ZrNbC2 [R-3m, no. 166] / PBEsol / magnetic moment: 0.00 μB/atom
Li2Ti3O7 (lithium trititanate) [P21/m, no. 11] / r2SCAN / r2SCAN-BTE phonon thermal conductivity at 300 K, maximised over all directions: 6.85 W/mK
CoHf2N2 [I4/mmm, no. 139] / r2SCAN, for the best-conducting or the mean polarisation (remark: above a zero of ε1 at 1.30 eV that is too damped to count) / E_pl of the lowest plasmon mode (best-conducting or average polarization): 18.97 eV
Y3ScO6 [R-3, no. 148] / phonons at Γ and the response to a field (r2SCAN+rVV10) / low-frequency dielectric constant used as input to AMSET: 12.8 / effective polar phonon energy: 77 meV
MgNiAs2O7 [P21/c, no. 14] / r2SCAN+U / largest local moment: 1.70 Bohr magnetons / magnetization: 0.00 T / E(lowest non-FM order) − E(FM): -2 meV per magnetic atom
K6Si10O23 [Amm2, no. 38], (011) slab / r2SCAN / surface formation energy: 0.74 J m-2
NdAu6Si2 [P4/mmm, no. 123] / r2SCAN / compression modulus: 130 GPa
HfTa3N6 [P21/m, no. 11], (10-1) slab / r2SCAN / surface formation energy: 1.47 J m-2